compound	space group	case	theory	result
VWTaTiC2	Pm, monoclinic	uniaxial strain ε = +0.75% along [100]	MACE-MPA-0 (machine-learned potential)	total energy per atom referenced to zero strain 0.627 meV atom⁻¹; uniaxial stress (tension positive) 2.127 GPa
magnesite (magnesium carbonate)	-	uniaxial strain ε = +2.4% along [11-20]	PBE+D3	total energy per atom referenced to zero strain 3.250 meV atom⁻¹; uniaxial stress (tension positive) 4.421 GPa
Cd4Se3S	P-43m	+1% biaxial strain in the (001) plane, other dimensions held	Stillinger-Weber (force field)	total energy per atom referenced to zero strain 2.134 meV atom⁻¹; mean in-plane stress σ∥ (positive = tensile) 1.246 GPa
half-Heusler PdScSb	-	biaxial ε∥ = +2.25%, (110) plane	GGA-PBE	total energy per atom referenced to zero strain 11.27 meV atom⁻¹; mean in-plane stress σ∥ (positive = tensile) 3.592 GPa
In5PAs4	R3m, rhombohedral	applied [11-20]–[1-100] shear of +3.38%	PET-OMAD-S (machine-learned potential)	total energy per atom referenced to zero strain 2.927 meV atom⁻¹; shear stress component 0.987 GPa
ThGa2	I41/amd	-0.8% biaxial strain in the (001) plane	r²SCAN	total energy per atom referenced to zero strain 1.539 meV atom⁻¹; mean in-plane stress σ∥ (positive = tensile) -1.390 GPa
TlPt5Si	P4/mmm, tetragonal	under biaxial strain of +2.25% in the (001) plane, other dimensions fixed	SevenNet-0 (machine-learned potential)	total energy per atom referenced to zero strain 19.25 meV atom⁻¹; mean in-plane stress σ∥ (positive = tensile) 7.714 GPa
In2Ga5As7	R3m	-1% biaxial strain in the (0001) plane	LDA	total energy per atom referenced to zero strain 2.229 meV atom⁻¹; mean in-plane stress σ∥ (positive = tensile) -1.523 GPa